## GaAs (F-43m), C on As's site at the Ga core of the Frank partial of vacancy type, Burgers vector 1/3⟨111⟩, line along ⟨110⟩, fault plane (111), lowest core structure found, one defect per 16.0 Å of line
r²SCAN results
shortest interatomic distance to C at the core in charge state -1: 1.97 Å
Löwdin charge on C at the dislocation core in charge state -1: -0.77 e
core-centre distance of the minimum-energy site, charge -1: 3.5 Å
ΔV/V (Voronoi) of its most favorable site in the clean core (q = -1): -1.0 %

## Nb (Im$\bar{3}$m, No. 229), C on an interstitial site at the 1/2⟨111⟩ dislocation of screw character, Burgers vector 1/2⟨111⟩, line along ⟨111⟩, one defect per 8.5 Å of line
PBEsol results
C nearest-neighbour distance in bulk: 2.05 Å
Löwdin partial charge of C in bulk material: -0.65 e